Simulation summary

compound  symmetry  case  method  remark  distance between iron and its closest atom, for Fe on the site nearest the fault plane [Å]  nearest-neighbor distance of Fe far from the fault [Å]
titanium  P6$_3$/mmc  substitutional Fe on the Ti site at the maximum of the generalized stacking fault energy (GSFE) curve for 1/3[$\bar{1}$2$\bar{1}$0] slip on the (10$\bar{1}$0) plane  r2SCAN meta-GGA  this method probably overstates the magnetism  2.556  2.815